We ran PET-OMat-S (machine-learned potential) on hexagonal Co7Fe [P-6m2] and found that its C44 is 72.75 GPa, its ν (Hill average) is 0.231, its polycrystalline P-wave velocity is 5.156 km/s, its speed of sound (shear waves, polycrystal) is 3.050 km/s and its Debye temperature (elastic) is 455.3 K.